At the PBEsol level, a 2D sheet of CuC3NH4I shows an ionisation energy of 4.4 eV.
According to optB88-vdW, a neutral vacancy on the Se sublattice (site 1 of 6) in PdZrMoSe6 in Cm (supercell size: 27 atoms) has a density of states N(E) averaged over approximately EF ± 0.4 eV of 0.321 states/eV per atom.
According to HSE06, SrAuBi in P-6m2 (remark: doubtful: it includes the strain energy of another functional's geometry) has an E_form of -0.8 eV/atom.
According to GAM, a (010)-oriented surface of MoInO4 in Cmmm (10.2 Å thin film) has a net magnetic moment μ of 0.2 μB per atom.
According to PBEsol, a (010)-oriented surface of HNiOCl in R3m (4.9 Å thin film) has a vacuum work function of 5.9 eV.
According to r2SCAN, Ti3TaMo8 in Immm has a unit cell dimension a of 4.451 Å, a lattice constant b of 8.895 Å and a cell parameter along the c axis of 9.610 Å.
At the HISS level, the (11-20) surface of CoCu6Al in R-3m (4.0 Å film) shows a net magnetic moment μ of 0.2 μB per atom.
At the PBEsol level, a (0001)-oriented surface of ScZr3In3 in P6_3/m (4.9 Å thin film) shows a vacuum work function of 4.1 eV.
According to HSE12+SOC, a (100)-oriented surface of SnGe2 in I-4m2 (film thickness: 4.2 Å, termination: H) (remark: doubtful: this k-mesh is coarse for a metal) has an EA of 3.2 eV.
At the LDA level, a Sb atom occupying a Bi lattice site in RbInBiH in R3m (substitution level 1/8) shows a calculated HOMO-LUMO energy gap ΔEHL of 0.000 eV.
At the PBEsol level, a (100)-oriented surface of AgCuF3 in Pnma (8.3 Å thin film) shows a vacuum work function of 6.4 eV.
According to r2SCAN+SOC, a W atom occupying a Ta lattice site in MgSc2TaN4 in P2/m (substitution level 1/4) (remark: doubtful: it includes the strain energy of another functional's geometry) has an energy of substitution of 2.3 eV.
According to PBEsol, a neutral vacancy on the Cu sublattice in Pd3CuZn2 in P4/mmm (24-atom host supercell, chemical potentials taken from the elemental phases) has a formation energy E_f of 1.1 eV.
At the r2SCAN+D3(BJ) level, a Sb atom occupying a Bi lattice site (3-fold site) in Bi2AsS2 in C2/m (12.5% Sb-doped) shows a calculated largest Eg near the Fermi energy of 0.459 eV and a calculated HOMO-LUMO energy gap ΔEHL of 0.459 eV.
According to SG4, a (001)-oriented surface of Mg4CuGa in C2/c (7.2 Å thin film) has a density of states N(E) averaged over approximately EF ± 0.2 eV of 0.428 states/eV per atom.
According to HSE06, a (100)-oriented surface of ordered Cd0.25Zn0.75O in I-42m (7.0 Å thin film) has a specific surface energy of 2.0 J m-2.